Simulation summary

[r²SCAN molecular dynamics] TiN(100), N→O substituted (5.6 nm⁻²), from the bare surface, recoil ejection of TiO from the surface, outward-normal kick to the whole TiO group incl. shared ligands, 3 Ti-N, 1 Ti-O and 4 O-Ti bonds to the surface, Ti 0.27 Å below the highest atom, 0.71 nm² cell, 0 K, one trajectory, 11.17 eV recoil: maximum atomic displacement in the slab as the TiO clears the surface = 0.21 Å